Computed values

When Ru(Cd) in cubic ordered Mg0.75Cd0.25Te (P-43m) (ordered phase of the alloy) is calculated with r2SCAN+rVV10 with HSE06 band edges (remark: such peaks were too low in GaN), the emission peak energy for radiative hole capture in charge state -1 is 1.68 eV.
When an O atom (bonded to 3 In and 1 Ga; to 2 In and 1 Ga without the defect; 3.33 Å from the defect) at interstitial H (charge +1; as a hydroxyl; nearest metals Ga at 2.6 Å, In at 2.7 Å, In at 2.7 Å, Ga at 3.0 Å and Zn at 3.4 Å) in InGaZnO4 (amorphous) is calculated with HSE06 on r2SCAN geometries (remark: such values missed their lab check; a learned potential made the glass; includes a lasting rearrangement of the glass), the ¹⁷O NMR quadrupolar coupling parameter C_Q is 3.81 MHz.
When Te(O) in sapphire (Al2O3) (M_tot = 0 μ_B at q = +6, M_tot = 1 μ_B at q = +5) is calculated with DD-r2SCAN (remark: it has rearranged away from the named sites; the same atoms are lower as another defect; an unsure charge correction; such values missed their lab check), the FWHM at 0 K of the luminescence from electron capture by a centre of charge +6 is 0.73 eV.
When the band of the rock of GeH3 bonded to Ge (2 modes per cell) at the reacting site after the step GeH4(g) → GeH3* + H* (at two bonded surface atoms (bare Ge and bare Ge)) on otherwise H-passivated (110) surface of Si (A_cell = 1.3 nm²) is calculated with r2SCAN+rVV10 (remark: the product may have lower forms), the harmonic wavenumber of the lowest mode in the band is 468 cm^-1 and the harmonic frequency ω of the band's highest-frequency mode is 477 cm^-1.
We ran PBEsol on Hf0.5Zr0.5O2:Gd (Pca2₁, 12.5% cation-site substitution, 3.12% of O sites vacant for charge balance) ((001) layer, -2% biaxial strain, one quasi-random Hf14Zr14Gd4O62 structure, lowest polarization-inversion path found with no constraint on the path, 32 formula units) (remark: not checked against measurements) and found that its energy barrier for polarization reversal is 48.2 meV per formula unit.
We ran r2SCAN on the Ge(Ga)–Fe(Ga) complex in monoclinic Ga2O3 (most stable configuration of each charge state) (remark: the supercell may bias an open shell's anisotropy; not checked against measurements) and found that its minimum principal component of the elastic dipole tensor for q = 0 (positive = expansive) is 2.8 eV, its intermediate eigenvalue of the elastic dipole tensor in charge state 0 (positive for lattice expansion) is 4.3 eV and its maximum eigenvalue of the elastic dipole tensor Pij for q = 0 (positive = expansive) is 5.4 eV.
We ran optB86b-vdW on r2SCAN geometries on Ca(W) in tetragonal WSi2 (I4/mmm) (remark: not checked against measurements; may not be converged with the cell's size) and found that its solution energy of Ca relative to bulk Ca and bulk W is 3.32 eV.
We ran LDA on PBEsol geometries on randomly distributed substitutional S on Al sites in cubic Al (Fm-3m) (N_defects/N_sites = 12.0/100) (remark: the lattice partly rebuilt itself on relaxing; a cell changed shape, which a film might not allow) and found that its N(EF) is 0.38 states/(eV atom).
When gas-phase ligand exchange between MoI4 and SiH2Cl2 to form MoHI3 and SiHCl2I is calculated with ωB97M-V//ωB97X-D3(BJ) (ωB97X-V for some structures) (remark: not checked against measurements), the 298 K activation enthalpy for the triplet channel measured from the separated-reactant asymptote is 84.2 kJ/mol.
When the reaction of the SiGe model cluster Si(GeH3)2(OH)-GeH3 with OH⁻ and N(CH3)4⁺ in water that breaks the Si–Ge bond (1 M pre-complexed etchant, +3 explicit H2O, associative route) is calculated with LC-ωPBE-D3(BJ)/SMD//B3LYP-D4 (remark: this method missed its lab check), the Gibbs free energy of the reactant complex relative to the separated reactants at 25 °C is -19.6 kJ/mol, the G(TS1) − G(separated reactants) for Si–O formation at 25 °C is 41.3 kJ/mol, the ΔG of the first intermediate (adduct) vs. separated reactants at 25 °C is 15.1 kJ/mol, the ΔG(IM2) relative to isolated reactants (bond cleaved, new group on central atom, T = 25 °C) is -11.1 kJ/mol, the Gibbs free energy change at 25 °C from the isolated reactants to the third transition state (transfer of hydrogen) is -1.7 kJ/mol and the Gibbs free energy change from the separated reactants to the product complex at 25 °C is -81.2 kJ/mol.
When cubic AlAs (F-43m) (under uniaxial tension along [211], all other stress components relaxed) is calculated with r2SCAN, the strain energy at 1% tensile strain is 0.9 meV per atom, the strain energy at 2.5% tensile strain is 5.2 meV per atom, the strain energy at 5% tensile strain is 20.5 meV per atom, the strain energy at 7.5% tensile strain is 45.0 meV per atom, the strain energy at 10% tensile strain is 78.0 meV per atom and the strain energy at 12.5% tensile strain is 118.1 meV per atom.
When Sr,Mo-codoped polar orthorhombic HfO2 (Pca2₁) with 6.25% Sr and 6.25% Mo on the cation sites (unstressed, one Hf28Sr2Mo2O64 SQS, uniform polarization inversion, SA-type oxygen displacement across the cation planes, Pbcm structure on the path) is calculated with r2SCAN+rVV10 (remark: this method missed its lab check; real films switch at far lower fields), the intrinsic switching field from the maximum slope of the energy path, forward is 17.0 MV/cm and the backward intrinsic coercive field (maximum-slope estimate from the switching path) is 16.1 MV/cm.
We ran RPBE ΔSCF on r2SCAN+rVV10 geometries on a surface Ru atom (bonded to 6 Al and 4 Ru, and to C of the adsorbate; 0.1 Å above the adsorbate-free surface's top heavy atom) beside intact adsorbed NiCp2 on bare, unpassivated (110) RuAl (surface coverage 1.00 nm⁻²) (remark: its lab check passed, but had no case like this; partly dissociated, with a bond stretched by over 18%; its calibration, in a metal, may not carry over) and found that its EB(Ru 3d5/2) (EF = 0, calibrated to one experimental line) is 278.80 eV.
We ran PBEsol on r2SCAN+rVV10 geometries on a polar o-phase (Pca21) ZrO2 (001) film with 6 layers of metal ions and vacuum on both sides (polar axis along c, 1×2 cell of 53 Å² with 1 Ca on Zr sites in the middle layers, 1 O vacancy, and 2 each of OH⁻ added on the positive face and H⁺ on the negative face) (remark: not checked against measurements; includes a rearrangement of a face) and found that its Ca solution energy with rock-salt CaO as the Ca source and monoclinic ZrO2 as the sink is -0.173 eV per Ca.
When a bilayer of H-MoSeTe (Te-Mo-Se from the bottom) on H-MoSeTe (Se-Mo-Te from the bottom) in AbA CbC stacking (stacking written from the bottom layer up, anion sites capitalized) is calculated with HSE06 on r2SCAN+rVV10 geometries (remark: not checked against measurements), the valence band maximum at the K point with respect to the top-surface vacuum level is -5.911 eV, the fraction of the VBM state localized on layer 1 from the bottom is 50 %, the fraction of the VBM state localized on layer 2 from the bottom is 50 %, the conduction band minimum at 0.58 of the way along Γ–K relative to the top vacuum level is -4.211 eV, the CBM weight on layer 1 from the bottom is 50 % and the CBM weight on layer 2 from the bottom is 50 %.
We ran HSE06 on the Li(i)–Ca(Hf) complex in monoclinic HfO2 (charge 0, spin 1/2, about C1 symmetry, nucleus: Hf with 7 O at 2.07 to 2.17 Å, 2.07 Å from the atom with the most spin) (remark: this charge is never the stable one) and found that its atomic spin population (Voronoi partitioning) is -0.019 electrons, its integrated s spin density inside the atomic PAW sphere is -0.001 electrons, its net p-electron spin within the atom's projector augmented-wave sphere is -0.001 electrons and its d-projected spin magnetization within the atom's PAW sphere is -0.019 electrons.
We ran r2SCAN+rVV10 on the reaction OH(surface) + 1/2 Cl2(g) → Cl(surface) + 1/2 O2(g) + 1/2 H2(g) on hydroxylated monoclinic ZrO2(001), with 7.5 bridging OH per nm², after replacing 7.5 OH per nm² by Cl (1.07 nm² cell) (remark: not checked against measurements) and found that its mean energy change of the reaction on going from zero to this coverage is 1.58 eV.
When a C atom (bonded to 1 F at 1.48 Å and 3 Si at 1.88 to 1.90 Å; bonded to the added F; 1.1 Å into the 4H-SiC from the interface at the C face (000-1) of 4H-SiC) at a C dangling bond (backed by three Si) with added F (charge 0; 0.4 Å into the 4H-SiC from the interface at the C face (000-1) of 4H-SiC) in a stack of Al2O3 on 4H-SiC(0001) is calculated with r2SCAN ΔSCF on HSE06 geometries (remark: atoms' shifts narrowly missed their lab check; one small model of the interface; includes a wider rearrangement of the stack), the ΔEB(C 1s) relative to the mean EB inside the 4H-SiC without the defect is 2.40 eV.
When an O atom (bonded to 1 Ga and 2 Zn; 2.84 Å from the defect) at an O vacancy (charge +2; the missing O was bonded to 4 Zn; nearest metals Zn at 2.2 Å, Zn at 2.6 Å, Zn at 2.8 Å, Ga at 3.1 Å and Zn at 3.3 Å) in Ga-Zn-O in the amorphous phase (Ga:Zn at. ratio 1:2) is calculated with r2SCAN (remark: such values missed their lab check; a learned potential made the glass; includes a lasting rearrangement of the glass), the ¹⁷O NMR quadrupolar coupling parameter C_Q is 5.18 MHz and the EFG asymmetry parameter η is 0.51.
When Ni(100) (FM state) with As on one Ni site 5.2 Å deep is calculated with r2SCAN+rVV10 on rescaled rev-vdW-DF2 geometries (remark: the same calculation in rev-vdW-DF2 missed its lab check on pure metals), the E_sub (As from AsH3(g) − 3/2 H2(g), Ni to FM bulk Ni) is -1.09 eV.
When the aqueous cleavage of the Si-N bond of Si(OPO(OH)2)(OH)2-NHSiH3 (a cluster model of nitride in phosphoric acid) by HO2⁻ (keeping its O-O bond) (3 further explicit waters, etchant at 1 mol/L, an alternative to the lowest path found, associative path) is calculated with LC-ωPBE-D3(BJ)/SMD//B3LYP-D4 (remark: this method missed its lab check; ωB97M-V's Si-N barriers are far below those from measured etch rates), the Gibbs free energy barrier at 25 °C (largest rise from the reactants or any preceding minimum) is 64.2 kJ/mol.
We ran DD-r2SCAN on Os(Mg) in periclase (MgO) (M_tot = 2 μ_B at q = +2, M_tot = 1 μ_B at q = +1) (remark: the carrier changes its orbital on the way; from an extrapolated curve; such barriers missed their lab check, and real ones can be far lower) and found that its ΔEb for hole capture, q = +1 (classical, from potential energy curves along the configuration coordinate) is 1.03 eV.
We ran r2SCAN with HSE06 band edges on Sn(Si) in orthorhombic Si2CN4 (Aea2) (for atomic reservoirs at Δμ(Sn) = 0 eV and Δμ(Si) = -2.98 eV, zero being the pure element) (remark: the host itself is unstable; the chemical potentials are unsure; not converged with the cell's size; not checked against measurements) and found that its defect formation energy ΔHD,q (q = 0, EF = EV) is 1.11 eV, its defect formation energy ΔHD,q (q = -1, EF = EV) is 4.83 eV, its defect formation energy ΔHD,q (q = -2, EF = EV) is 8.41 eV and its E_form (EF at midgap) is 1.11 eV.
When an In atom (bonded to 5 O; 3.47 Å from the defect) at interstitial H (charge +1; as a hydroxyl; nearest metals Zn at 2.3 Å, Ga at 2.6 Å, Ga at 2.7 Å, In at 2.9 Å and Zn at 2.9 Å) in amorphous indium gallium zinc oxide with an atomic ratio of In:Ga:Zn = 1:1:4 is calculated with r2SCAN (remark: such values missed their lab check, which had only other elements; a learned potential made the glass; the sign means little, as η is near 1), the C_Q(¹¹⁵In) is 99 MHz and the EFG asymmetry parameter η is 0.93.
When the band of the bend of CH bonded to two C and Co (mixed with the C-C stretch of CH bonded to two C and Co; the 3rd highest in wavenumber of 6 such; 2 modes per cell) at the reacting site after the step CoCp(CO)2 → Co(C5H5)(CO)* + CO* on clean Ir(111) (A_cell = 1.0 nm²) is calculated with rev-vdW-DF2 (remark: such values missed their lab check in r2SCAN+rVV10; the product may have lower forms), the intensity-weighted mean harmonic frequency is 1038 cm^-1.
We ran r2SCAN on F(i) diffusion in quartz-type GeO2 (path: the lowest for long-range travel along one line, charge +1) (remark: a rival form or path lies close; not checked against measurements) and found that its lowest eigenvalue of the saddle-point elastic dipole tensor relative to the orientation-averaged ground state (positive for lattice expansion) is -1.6 eV, its ΔP2 (ΔP1 ≤ ΔP2 ≤ ΔP3), principal values of the saddle-point elastic dipole minus the orientation-averaged ground-state dipole, positive = expansive is -0.5 eV and its largest eigenvalue of ΔPij = Pij(saddle) − ⟨Pij(ground state)⟩ averaged over orientations (positive for lattice expansion) is 5.8 eV.
We ran r2SCAN-D4//ωB97X-D3(BJ) on the gas-phase reaction ZnCl2 + (CH3)3CNH2 → Zn((CH3)3CNH)Cl + HCl and found that its ΔHr(T = 298 K) is 98.6 kJ/mol.
When an H atom (neighbours Zn at 1.60 Å (which has 3 O), Zn at 1.69 Å (4 O); nearest O at 2.27 and 2.57 Å) at an O vacancy with one H 2.4 Å away (charge 0; as H on metal; the missing O was bonded to 2 In and 2 Zn; the metals nearest to the vacant site are In at 1.8 Å, In at 2.0 Å, In at 2.5 Å, Zn at 2.5 Å and Zn at 2.8 Å) in amorphous indium gallium zinc oxide with an atomic ratio of In:Ga:Zn = 5:1:6 is calculated with r2SCAN (remark: not checked against measurements; a learned potential made the glass; it may ionize in a larger cell; this form is never the stable one in HSE06), the isotropic part of the ¹H hyperfine tensor is 72.5 MHz, the ¹H hyperfine coupling tensor principal component (smallest in magnitude) is 71.0 MHz, the ¹H A-tensor principal value (middle by absolute value) is 71.1 MHz and the ¹H A-tensor principal value (largest by absolute value) is 75.3 MHz.
We ran r2SCAN on strontium interstitial in amorphous hydrogenated silicon, 10 at.% hydrogen (charge state +2, averaged over cells) (remark: a learned potential made the glass; a saddle is unconfirmed) and found that its total magnetic moment at the transition state of migration is 0.0 μB, its nearest-neighbour distance of Sr at the migration saddle point is 2.23 angstrom and its transition-state strain energy of the glass matrix for migration is 2.55 eV.
We ran r2SCAN on the Mn(Ga)–B(Ga) complex in wurtzite GaN (charge +1, C1 symmetry, local vibrational mode: the 10th highest of 10, in a phonon gap) and found that its mode kinetic energy fraction on N at 1.67 Å from the defect B atom (higher value of 2 such neighbors) is 0.44, its mode kinetic energy fraction on the defect B is 0.17, its mode kinetic energy fraction on N at 1.65 Å from the defect B atom (higher value of 2 such neighbors) is 0.07, its KE(N)/KE(mode) for N at 1.67 Å from defect B (lower ratio of 2 such atoms) is 0.05, its KE(N)/KE(mode) for N at 1.65 Å from defect B (lower ratio of 2 such atoms) is 0.04 and its squared amplitude of the normalized mass-weighted eigenvector on a N atom close to the defect is 0.03.
We ran ωB97X-D3(BJ) on the transition state of the gas-phase abstraction RhH(CO)4 + NH2 → Rh(CO)4 + NH3 (doublet path) and found that its imaginary frequency ν‡ (absolute value) is 83 cm^-1, its Hirshfeld charge of the first reactant fragment is 0.00 e and its net spin population on the first reactant fragment is 0.11.
When the V_C–F complex in hexagonal Ti2AlC (P63/mmc) (F adjacent to 6 Ti) is calculated with r2SCAN (remark: not checked against measurements), the interstitial F–vacancy binding energy without zero-point correction (positive = attractive) is 1.43 eV and the interstitial F–vacancy binding energy including zero-point energy (positive = attractive) is 1.41 eV.